Computed values

1. MgCdZnSe3 (Imm2): r2SCAN-L calculated band gap 1.65 eV
2. HfScCo (Ima2): r2SCAN+SOC calculated band gap 0.00 eV
3. ordered Ge0.5Si0.5O2 (Cmmm), -1% biaxial strain in the (001) plane: GLLB-SC calculated band gap 5.68 eV
4. In2Ga3Al2Sb7 (R3m): HSE06 hybrid DFT calculated band gap 0.44 eV